We ran vdW-DF2 on Ag₆AsPS₆ (R3) (pressure: 1 GPa) and found that its hole effective mass (harmonic mean over directions) is 0.744 m_e.